DFT results

PET-OMat-S (machine-learned potential) run on In2Pt2Sr (I4/mmm, No. 139) finished: elastic stiffness c44 = 21.77 GPa, Hill-averaged Poisson ratio = 0.388, polycrystalline longitudinal sound velocity = 3.233 km/s, v_t (polycrystal) = 1.384 km/s, Debye temperature (elastic) = 161.9 K
PET-OMat-S (machine-learned potential) run on Cd5ZnSe2Te4 (P3m1, No. 156) finished: elastic stiffness c44 = 12.91 GPa, Hill-averaged Poisson ratio = 0.329, polycrystalline longitudinal sound velocity = 3.262 km/s, v_t (polycrystal) = 1.649 km/s, Debye temperature (elastic) = 171.6 K
PET-MAD-S 1.6+D3(BJ) (machine-learned potential) run on LiKTe (P-6m2, No. 187) finished: elastic stiffness c44 = 10.52 GPa, Hill-averaged Poisson ratio = 0.203, polycrystalline longitudinal sound velocity = 3.600 km/s, v_t (polycrystal) = 2.198 km/s, Debye temperature (elastic) = 230.6 K
PET-OMAD-S (machine-learned potential) run on Sc3InGaN5 (R3m) finished: elastic stiffness c44 = 79.61 GPa, Hill-averaged Poisson ratio = 0.286, polycrystalline longitudinal sound velocity = 7.477 km/s, v_t (polycrystal) = 4.094 km/s, Debye temperature (elastic) = 609.7 K
GAM run on NiCuGaAl (F-43m) finished: elastic stiffness c44 = 124.6 GPa, polarization-averaged intraband plasma energy = 7.227 eV, direction-averaged ρλ = 9.795 10⁻¹⁶ Ω m², Hill-averaged Poisson ratio = 0.290
MACE-MPA-0 (machine-learned potential) run on Nb5HfN6 (P-6m2, No. 187) finished: elastic stiffness c44 = 181.4 GPa, Hill-averaged Poisson ratio = 0.276, polycrystalline longitudinal sound velocity = 7.977 km/s, v_t (polycrystal) = 4.438 km/s, Debye temperature (elastic) = 662.5 K
PET-OMAD-S (machine-learned potential) run on AlMoV2 (P42/mmc, No. 131) finished: elastic stiffness c44 = 63.08 GPa, Hill-averaged Poisson ratio = 0.320, polycrystalline longitudinal sound velocity = 6.379 km/s, v_t (polycrystal) = 3.283 km/s, Debye temperature (elastic) = 455.0 K
HSE12s run on InGaAsBi (P3m1, No. 156) finished: elastic stiffness c44 = 22.34 GPa, Hill-averaged Poisson ratio = 0.267, polycrystalline longitudinal sound velocity = 3.683 km/s, v_t (polycrystal) = 2.075 km/s, Debye temperature (elastic) = 221.1 K
PET-MAD-S 1.6 (machine-learned potential) run on ordered RbCuSe0.5Te0.5 (P-6m2, No. 187) finished: elastic stiffness c44 = 16.31 GPa, Hill-averaged Poisson ratio = 0.242, polycrystalline longitudinal sound velocity = 3.581 km/s, v_t (polycrystal) = 2.090 km/s, Debye temperature (elastic) = 225.8 K
PET-OMat-S (machine-learned potential) run on KGeBi (R3m) finished: elastic stiffness c44 = 10.84 GPa, Hill-averaged Poisson ratio = 0.257, polycrystalline longitudinal sound velocity = 2.731 km/s, v_t (polycrystal) = 1.562 km/s, Debye temperature (elastic) = 157.0 K
DFT-PBEsol run on MgCaGe (F-43m, No. 216) finished: elastic stiffness c44 = 25.48 GPa, Hill-averaged Poisson ratio = 0.218, polycrystalline longitudinal sound velocity = 5.318 km/s, v_t (polycrystal) = 3.195 km/s, Debye temperature (elastic) = 358.9 K
PET-MAD-S 1.6 (machine-learned potential) run on ordered Sc0.625In0.375N (R-3m, No. 166) finished: elastic stiffness c44 = 102.5 GPa, Hill-averaged Poisson ratio = 0.233, polycrystalline longitudinal sound velocity = 7.738 km/s, v_t (polycrystal) = 4.564 km/s, Debye temperature (elastic) = 662.3 K